Calculations on a (010)-oriented La6PS5 surface (#12) (thickness t = 6.2 Å) with DFT-PBEsol yield a surface formation energy of 1.05 J m-2.
With HSE06+D3, we obtain for a nanosheet of HfS8TiZr2 (#3) (2L) an ionization potential (IP) of 6.86 eV.
With HISS, we obtain for SrLa5Au6 (Cmmm) a calculated band gap of 0.00 eV.
Calculations on the (100) surface of PdNi4 (C2/m) (10.8 Å film) with DFT (r2SCAN) (remark: doubtful: it includes the strain energy of another functional's geometry) yield a surface formation energy of 2.05 J m-2.
With hybrid DFT (HSE06), we obtain for the (010) surface of Hf2CoAu (P21/m) (8.3 Å film) a work function φ of 3.96 eV.
Calculations on a (110)-oriented MgPt2Y surface (#123) (thickness t = 7.3 Å) with DFT (r2SCAN) yield a surface formation energy of 1.11 J m-2.
Calculations on Pd2ScZn3 (#191) with LAK yield a density of states N(E) averaged over approximately EF ± 0.4 eV of 0.534 states/eV per atom.
Calculations on Pd substituting for Au in Y5Rh2Au (Fmmm) (1 in 4) with r2SCAN+SOC (remark: doubtful: it includes the strain energy of another functional's geometry) yield an energy of substitution of 0.38 eV.
Calculations on a (001)-oriented Al9NbTi2 surface (#71) (thickness t = 11.5 Å) with DFT-PBEsol yield a density of states N(E) averaged over approximately EF ± 0.2 eV of 0.569 states/eV per atom.
Calculations on a (010) film of CaO3 (about 9 Å thick, with S for the outermost O) with DFT-PBEsol yield an average nearest-neighbor distance of 1.727 angstrom, a thickness excluding van der Waals radii of 8.897 angstrom and a separation between a replacement atom and the closest atom in the rest of the thin film of 1.738 angstrom.
Calculations on a (100)-oriented HgSSe2Zn2 surface (#119) (thickness t = 8.0 Å) with hybrid DFT (HSE06) yield a surface formation energy of 0.27 J m-2.
With hybrid DFT (HSE06), we obtain for a (110)-oriented Cs2F6Ti surface (#225) (thickness t = 12.7 Å) an average nearest-neighbor distance of 2.148 angstrom, a distance between the top and bottom atomic planes of the slab of 12.06 angstrom and a shortest nearest-neighbor distance of 1.842 angstrom.